compound  space group  theory  result
Ag2GaInTe4  No. 82  Boltzmann equation in the hybrid HSE06  off-diagonal fraction κOD/κL at 300 K from phonon Boltzmann transport at the HSE06 level 3.61 %; lattice thermal conductivity anisotropy ratio κ_max/κ_min at 300 K (BTE, HSE06) 1.01; smallest principal value of the HSE06 BTE lattice thermal conductivity tensor at 300 K 2.01 W m⁻¹ K⁻¹; average phonon linewidth as a percentage of frequency at 300 K from a BTE calculation at the HSE06 level 3.24 %; average lattice thermal conductivity at 300 K (HSE06) 2.02 W m⁻¹ K⁻¹
C2KMnO6  No. 2  r2SCAN+U  bulk modulus B 56 GPa
Cu2Ge2Ho  No. 139  r2SCAN+rVV10, from the Fermi surface  directionally averaged Drude plasma energy 4.76 eV
Nb3SBr6Cl  P3m1  r2SCAN+rVV10  formation energy per atom -1.25 eV/atom